DFT results

* Be₂CuBS₄ (I4̄2m, No. 121): HSE volume 14.2 Å³ per atom